crystal, system, theory, remark, isotropic ³³S hyperfine constant [MHz], dipolar part T of the ³³S hyperfine tensor (A∥ = A_iso + 2T) [MHz]
cubic diindium trioxide, "S substitutional on O, charge +3, spin 1/2, about C1 symmetry, nucleus: S with 1 O at 1.59 Å and 3 In at 2.51 to 2.63 Å, part of the defect and with the most spin", PBEsol on HSE06 geometries, this charge is never the stable one; the isotropic part lacks core polarization, 23.0, 40.8